First-principles data

When AlAu$_{3}$ (space group Immm, No. 71) is calculated with RPA@r²SCAN, the heat of formation is -0.23 eV/atom.